Simulation summary

## La2Ir2O7 (Fd-3m), species: O2
DFT-r2SCAN results
mean reaction energy for full O₂ release: 6.09 eV per molecule
maximum mass loss as O₂: 14.5 %